DFT results

Boltzmann equation in r²SCAN+U, with Rb's mass set to 39.1 predicts that Rb2MgMnF6 [Fm-3m] (temperature: 300, mass of: Rb, mass: 39.1) (remark: without scattering by spins) has a lattice thermal conductivity along b at 300 K by the Boltzmann equation in r2SCAN+U, with one element's mass changed of 4.62 W/(m K) and a lattice thermal conductivity along c at 300 K by the Boltzmann equation in r2SCAN+U, with one element's mass changed of 4.62 W/(m K). Boltzmann equation in r²SCAN+U, with Mg's mass set to 58.7 gives MgNiO2 [R-3m] (temperature: 300, grain: 20, mass of: Mg, mass: 58.7) (remark: without scattering by spins) a lattice thermal conductivity along b at 300 K by the Boltzmann equation in r2SCAN+U, with one element's mass changed of 25.18 W/(m K), a lattice thermal conductivity along c at 300 K by the Boltzmann equation in r2SCAN+U, with one element's mass changed of 26.14 W/(m K) and a mean lattice thermal conductivity in grains of 20 nm at 300 K by the Boltzmann equation in r2SCAN+U, with one element's mass changed of 8.22 W/(m K). Boltzmann equation in r²SCAN+U, with O's mass set to 8 predicts that double perovskite WMnBa2O6 (temperature: 300, mass of: O, mass: 8.0) (remark: without scattering by spins) has a lattice thermal conductivity along b at 300 K by the Boltzmann equation in r2SCAN+U, with one element's mass changed of 4.72 W/(m K) and a lattice thermal conductivity along c at 300 K by the Boltzmann equation in r2SCAN+U, with one element's mass changed of 4.72 W/(m K). Boltzmann equation in r²SCAN+U, with Hg's mass set to 112.4 gives HgFe<sub>2</sub>O<sub>4</sub> [Fd-3m] (temperature: 300, grain: 50, mass of: Hg, mass: 112.4) (remark: without scattering by spins) a lattice thermal conductivity along b at 300 K by the Boltzmann equation in r2SCAN+U, with one element's mass changed of 4.06 W/(m K), a lattice thermal conductivity along c at 300 K by the Boltzmann equation in r2SCAN+U, with one element's mass changed of 4.06 W/(m K) and a mean lattice thermal conductivity in grains of 50 nm at 300 K by the Boltzmann equation in r2SCAN+U, with one element's mass changed of 2.79 W/(m K).